Simulation summary

According to HSE06, Sn on C's site next to a vacancy of C in C [Fd-3m] (charge +1, spin 1/2, about C2h symmetry, nucleus: C with 4 C at 1.51 to 1.56 Å, 1.51 Å from the atom with the most spin, mean of 4 alike) has an A(¹³C) principal value (smallest in magnitude) of -6.03 MHz, a middle principal component of the carbon-13 HFC tensor (ordered by magnitude) of -10.3 MHz, a principal ¹³C hyperfine coupling constant of largest magnitude of -10.8 MHz and a core-polarization contribution to the ¹³C isotropic hyperfine coupling constant of -0.35 MHz.
According to HSE06, Ti on Si's site next to interstitial C in 4H-SiC [P63mc] (4H polytype, charge +1, spin 1/2, on the quasi-cubic site of Si, about Cs symmetry, nucleus: C with 4 Si at 1.87 to 1.89 Å, 3.05 Å from the atom with the most spin, mean of 2 alike) (remark: this charge is never the stable one) has an A(¹³C) principal value (smallest in magnitude) of 8.39 MHz, a middle principal component of the carbon-13 HFC tensor (ordered by magnitude) of 8.56 MHz, a principal ¹³C hyperfine coupling constant of largest magnitude of 14.2 MHz and a core-polarization contribution to the ¹³C isotropic hyperfine coupling constant of -1.69 MHz.